{"formula": "CsKO2", "sg": "C2/c, No. 15", "case": "Sr_K, on 1 of 8 sublattice sites", "xc": "DFT (PBEsol)", "energy of substitution [eV]": -0.45}
{"formula": "TaRh2Zn", "sg": "I4/mmm, No. 139", "case": "Hg_Zn, on 1 of 8 sublattice sites", "xc": "r2SCAN+SOC", "remark": "doubtful: it includes the strain energy of another functional's geometry", "energy of substitution [eV]": 1.21}
{"formula": "Cu2ZnGeTe4", "sg": "I-4", "case": "Na substituting for Cu (site 2 of 2), 1 in 8", "xc": "optB88-vdW", "remark": "doubtful: it includes the strain energy of another functional's geometry", "energy of substitution [eV]": -0.99}
{"formula": "CdZn4Se2Te3", "sg": "Cm", "case": "Sb substituting for Te (next to 3 Cd and 1 Zn), 1 in 9", "xc": "r2SCAN meta-GGA", "energy of substitution [eV]": 1.50}
{"formula": "TiTa2WN4", "sg": "P3m1, No. 156", "case": "Nb_Ta (site 1 of 2), on 1 of 8 sublattice sites", "xc": "r2SCAN+SOC", "energy of substitution [eV]": -0.05}
{"formula": "A15 Mo3Ge", "case": "Hf_Mo, on 1 of 24 sublattice sites", "xc": "PET-OMat-S (machine-learned potential)", "energy of substitution [eV]": -0.20}
{"formula": "Ti3Ta3Si4", "sg": "C2, No. 5", "case": "Ga_Si (site 3 of 3), on 1 of 12 sublattice sites", "xc": "PET-OMAD-S (machine-learned potential)", "energy of substitution [eV]": 0.86}
{"formula": "AgCuAl6", "sg": "Fm-3m, No. 225", "case": "Mn_Cu, on 1 of 4 sublattice sites", "xc": "DFT (PBEsol)", "remark": "doubtful", "energy of substitution [eV]": -0.18}
{"formula": "Ga4Al4Te3Se5", "sg": "P3m1, No. 156", "case": "Sb_Se (site 2 of 5), on 1 of 20 sublattice sites", "xc": "MACE-MPA-0+D3(BJ) (machine-learned potential)", "energy of substitution [eV]": 1.85}
{"formula": "pyrite-type PtN2", "case": "Cr_Pt, on 1 of 8 sublattice sites", "xc": "r2SCAN-L", "energy of substitution [eV]": -1.23}
{"formula": "Cu11In9", "sg": "P2/m, No. 10", "case": "Zn_In (site 1 of 5), on 1 of 18 sublattice sites", "xc": "vdW-DF2", "remark": "doubtful: it includes the strain energy of another functional's geometry", "energy of substitution [eV]": -0.43}
{"formula": "kagome metal KV3Sb5", "case": "Ga_Sb (6-fold site), on 1 of 15 sublattice sites", "xc": "PET-MAD-S 1.6 (machine-learned potential)", "energy of substitution [eV]": -0.18}
{"formula": "HfNi4Al3", "sg": "P4/mmm, No. 123", "case": "Cd_Al (site 3 of 3), on 1 of 12 sublattice sites", "xc": "PET-OMat-S (machine-learned potential)", "energy of substitution [eV]": 1.35}
{"formula": "La3Ir7Rh2", "sg": "C2/m, No. 12", "case": "Co_Rh, on 1 of 6 sublattice sites", "xc": "DFT (PBEsol)", "energy of substitution [eV]": 0.32}
{"formula": "Ag2HgSnS2Te2", "sg": "C2, No. 5", "case": "Bi_S, on 1 of 8 sublattice sites", "xc": "r2SCAN+D3(BJ)", "remark": "doubtful: it includes the strain energy of another functional's geometry", "energy of substitution [eV]": 1.50}
{"formula": "Ti5Ta3N4", "sg": "P4mm, No. 99", "case": "O_N (site 4 of 4), on 1 of 16 sublattice sites", "xc": "SevenNet-l3i5 (machine-learned potential)", "energy of substitution [eV]": -0.91}
{"formula": "MnIr3", "sg": "I4/mmm, No. 139", "case": "Mg_Mn, on 1 of 8 sublattice sites", "xc": "DFT (PBEsol)", "energy of substitution [eV]": 0.14}
{"formula": "YMnCo4", "sg": "F-43m", "case": "Cd substituting for Mn, 1 in 4", "xc": "MS0", "remark": "doubtful: it includes the strain energy of another functional's geometry", "energy of substitution [eV]": -0.91}
{"formula": "MgCdSi2P4", "sg": "I-4, No. 82", "case": "Hg_Cd, on 1 of 4 sublattice sites", "xc": "WC", "remark": "doubtful: it includes the strain energy of another functional's geometry", "energy of substitution [eV]": -0.07}
{"formula": "BaCu2O2", "sg": "I41/amd, No. 141", "case": "Re_Cu, on 1 of 12 sublattice sites", "xc": "DFT-LDA", "remark": "doubtful: it includes the strain energy of another functional's geometry", "energy of substitution [eV]": 3.16}
{"formula": "ScIr6Si4", "sg": "P-6m2, No. 187", "case": "As_Si (6-fold site), on 1 of 12 sublattice sites", "xc": "SevenNet-l3i5 (machine-learned potential)", "energy of substitution [eV]": 1.10}
{"formula": "Ba4B2N4O", "sg": "Cmce, No. 64", "case": "Ga_B, on 1 of 8 sublattice sites", "xc": "DFT (PBEsol)", "energy of substitution [eV]": 3.62}
{"formula": "CsCaMnCl6", "sg": "C2, No. 5", "case": "O_Cl (site 1 of 3), on 1 of 18 sublattice sites", "xc": "r2SCAN meta-GGA", "energy of substitution [eV]": 0.57}
{"formula": "YCoGe", "sg": "P4/nmm, No. 129", "case": "Zr_Y, on 1 of 8 sublattice sites", "xc": "HSE06 hybrid DFT", "energy of substitution [eV]": 0.26}
{"formula": "In7GaAs8", "sg": "P2, No. 3", "case": "Si_As (site 4 of 4), on 1 of 16 sublattice sites", "xc": "optB88-vdW", "energy of substitution [eV]": 1.35}
{"formula": "Y2Pd6B", "sg": "Fm-3m, No. 225", "case": "Zn_Pd, on 1 of 24 sublattice sites", "xc": "HSE06 hybrid DFT", "remark": "doubtful: it includes the strain energy of another functional's geometry", "energy of substitution [eV]": 1.60}
{"formula": "Hf2Pt2Se5Te3", "sg": "Pm, No. 6", "case": "Cl_Se (site 3 of 5), on 1 of 10 sublattice sites", "xc": "HSE06+D3(BJ)", "remark": "doubtful: it includes the strain energy of another functional's geometry", "energy of substitution [eV]": -0.37}
{"formula": "IrSn2", "sg": "Fm-3m, No. 225", "case": "Bi_Sn, on 1 of 16 sublattice sites", "xc": "vdW-DF3-opt2", "energy of substitution [eV]": 0.55}
{"formula": "SrCa7", "sg": "Fm-3m, No. 225", "case": "La_Sr, on 1 of 4 sublattice sites", "xc": "MACE-MPA-0 (machine-learned potential)", "energy of substitution [eV]": 0.26}
{"formula": "Hf7TiC8", "sg": "R-3m, No. 166", "case": "W_Hf (site 2 of 4), on 1 of 21 sublattice sites", "xc": "DFT (PBEsol)", "energy of substitution [eV]": 1.63}
{"formula": "PtSi2", "sg": "Pnnm, No. 58", "case": "Sn_Pt, on 1 of 8 sublattice sites", "xc": "HSE06 hybrid DFT", "energy of substitution [eV]": 2.95}
{"formula": "In4S3Se2Te", "sg": "Cm, No. 8", "case": "As_Se (site 1 of 2), on 1 of 6 sublattice sites", "xc": "DFT-LDA", "remark": "doubtful: it includes the strain energy of another functional's geometry", "energy of substitution [eV]": 1.44}